DFT results

According to SevenNet-l3i5+D3(BJ) (machine-learned potential), Cu2ZnGeS3Te (space group Cm, No. 8) (shear strain of +1.5% between the [001] and [010] directions) (remark: without LO-TO splitting) has a highest Γ-point phonon frequency of 338 1/cm. At the DFT (PBEsol) level, Y2NiZnSi2 (space group Pmm2) (at 7.5 GPa) (remark: doubtful: it relaxed to a cell whose proportions differ from the given one's by over 8%; without LO-TO splitting) shows a highest Γ-point phonon frequency of 389 1/cm. At the DFT (PBEsol) level, Zr2Ir (space group I4/mmm) (remark: without LO-TO splitting) shows a highest Γ-point phonon frequency of 236 1/cm. According to DFT (PBEsol), ordered Pb2ZnSe1.5Te1.5 (space group Cm, No. 8) (remark: without LO-TO splitting) has a highest Γ-point phonon frequency of 221 1/cm. According to DFT (PBEsol), Pt6SnSb (space group Fm-3m, No. 225) (remark: without LO-TO splitting) has a highest Γ-point phonon frequency of 175 1/cm. According to r2SCAN meta-GGA, TiPdGe (space group P-62m, No. 189) ((0001) biaxial strain, ε = +1.2%) (remark: without LO-TO splitting) has a highest Γ-point phonon frequency of 254 1/cm. At the Stillinger-Weber (force field) level, ordered Cd0.25Hg0.25Zn0.5Se (space group P3m1, No. 156) (pressurized to 2 GPa) (remark: without LO-TO splitting) shows a highest Γ-point phonon frequency of 331 1/cm. According to DFT (PBEsol), TiNiGe (space group Pnma, No. 62) (+1.5% equibiaxial strain in (001), other strain components zero) (remark: without LO-TO splitting) has a highest Γ-point phonon frequency of 300 1/cm. At the PET-MAD-S 1.6 (machine-learned potential) level, Au2InAlSe4 (space group I-4) (remark: without LO-TO splitting) shows a highest Γ-point phonon frequency of 337 1/cm. According to optB88-vdW, 3R-NbSe2 (uniaxial [11-20] strain of -1.5%, laterally clamped) (remark: without LO-TO splitting) has a highest Γ-point phonon frequency of 276 1/cm. At the PET-MAD-S 1.6 (machine-learned potential) level, Ca3BN3 (space group P4/mmm, No. 123) (remark: without LO-TO splitting) shows a highest Γ-point phonon frequency of 1657 1/cm. According to r2SCAN meta-GGA, LiAuS (space group Cmcm, No. 63) (remark: doubtful: it relaxed to a cell whose proportions differ from the given one's by over 8%; without LO-TO splitting) has a highest Γ-point phonon frequency of 392 1/cm. At the HSE06 hybrid DFT level, Zn2Cu (space group P4/nmm, No. 129) (lattice parameters set to Ag2Cu values) (remark: without LO-TO splitting) shows a highest Γ-point phonon frequency of 158 1/cm. According to r2SCAN meta-GGA, ordered CdS0.2Se0.6Te0.2 (space group R3m, No. 160) (pressurized to 2 GPa) (remark: without LO-TO splitting) has a highest Γ-point phonon frequency of 287 1/cm. At the r2SCAN meta-GGA level, Cd5SnS5Te (space group P3m1, No. 156) (lattice parameters set to Pb5SnS5Te values) (remark: without LO-TO splitting) shows a highest Γ-point phonon frequency of 280 1/cm. According to DFT (PBEsol), LaGeNO2 (space group Imma) (remark: without LO-TO splitting) has a highest Γ-point phonon frequency of 769 1/cm. At the SevenNet-l3i5 (machine-learned potential) level, RhIr2Al4 (space group R-3m, No. 166) (remark: without LO-TO splitting) shows a highest Γ-point phonon frequency of 320 1/cm. According to r2SCAN meta-GGA, ordered Cs2CaTe1.5S0.5 (space group Cm, No. 8) (shear strain of +3% between the [001] and [010] directions) (remark: without LO-TO splitting) has a highest Γ-point phonon frequency of 278 1/cm. According to DFT (PBEsol), V2AlZn5 (space group C222, No. 21) (remark: without LO-TO splitting) has a highest Γ-point phonon frequency of 295 1/cm. At the HSE06 hybrid DFT level, Cr2Co (space group Fd-3m, No. 227) (-1.5% equibiaxial strain in (111), other strain components zero) (remark: without LO-TO splitting) shows a highest Γ-point phonon frequency of 328 1/cm. At the HSE06 hybrid DFT level, Cs2AuGaH6 (space group Cm, No. 8) (remark: doubtful: it relaxed to a cell whose proportions differ from the given one's by over 8%; without LO-TO splitting) shows a highest Γ-point phonon frequency of 2060 1/cm. At the r2SCAN meta-GGA level, Pb2GeSn (space group R-3m) (remark: without LO-TO splitting) shows a highest Γ-point phonon frequency of 228 1/cm. According to r2SCAN meta-GGA, Ag5Mg (space group R32, No. 155) (remark: without LO-TO splitting) has a highest Γ-point phonon frequency of 214 1/cm. According to HISS, ordered Ge0.5Sn0.5TaC (space group I-4m2, No. 119) (remark: without LO-TO splitting) has a highest Γ-point phonon frequency of 733 1/cm.